surface-hydroxylated m-ZrO$_{2}$($\bar{1}$11) (4.5 OH_br/nm²), Zr atom (in C4H12N2Zr; bonded to 2 N, and to 4 O of the surface) of the adsorbed product of the step O-H* + O-Zr(NMe2)3* → (O)2Zr(NMe2)2* + HNMe2 (earlier: Zr(NMe2)4 binds at O-H and loses NMe2 as HNMe2), 0.75 nm⁻² coverage by r²SCAN on r²SCAN+rVV10 geometries (remark: the product may have lower forms) -> atoms-in-molecules (AIM) charge on Zr in the ground state 2.46 e, final-state Bader charge of Zr, including the core-hole charge 2.43 e, ΔN$_{Bader}$ of the adsorbate (core-hole state minus ground state, overestimates charge transfer) 0.54